Simulation summary

At the transition-state theory on RPBE//r2SCAN+rVV10 level, the reaction Ni(CO)4 → Ni(CO)3* + CO (neutral ligand's displacement) on α-cristobalite SiO2(101) with 4.9 single silanols per nm² (1.63 nm² cell) (remark: not checked against measurements) shows a log10 of the rate of crossing the barrier in s⁻¹ (from the gas at 1 Torr, per free site, 100 °C) of -17.1, a log10 of the rate of crossing the barrier in s⁻¹ (from the gas at 1 Torr, per free site, 200 °C) of -12.9, a log10 of the rate of crossing the barrier in s⁻¹ (from the gas at 1 Torr, per free site, 300 °C) of -10.1 and a log10 of the rate of crossing the barrier in s⁻¹ (from the gas at 1 Torr, per free site, 400 °C) of -8.2.